Compound; Space group; Method; Inversion energy by HSE06 (negative if inverted) [eV]
Hg2PoTe; Cmmm; HSE06 with spin-orbit coupling; -0.45